DFT results

compound, symmetry, method, shear modulus [GPa], Young's modulus [GPa]
Sn3Ag8, P2_1/m, DFT (r2SCAN), 25, 68
AgCd2, Fm-3m, DFT (r2SCAN), 3, 8
LiTiPtAl, F-43m, r2SCAN+rVV10, 93, 231
Ga3AuNd, I4mm, DFT (r2SCAN), 37, 98
MoBa3N3, P6_3/m, DFT (r2SCAN), 21, 54
ThCs2Te3, C2/m, r2SCAN+rVV10, 12, 30
Sc4C2Se, R-3m, DFT (r2SCAN), 61, 150
TaSe4, P4/mcc, r2SCAN+rVV10, 41, 100
Zr3CdN4, I4/mmm, DFT (r2SCAN), 138, 347
Bi2RhBa, Cmcm, r2SCAN+rVV10, 23, 62
RhLuGe2, Immm, r2SCAN+rVV10, 49, 132
W3TaB4, Pmm2, DFT (PBEsol), 208, 519
In3Co, P4_2/mnm, r2SCAN+rVV10, 51, 128
SrAu5In, I-4m2, r2SCAN+rVV10, 23, 65
Sc4TeS2, Cmcm, DFT (r2SCAN), 35, 93
Co16SiO3(CO3)15, R32, r2SCAN+U, 60, 156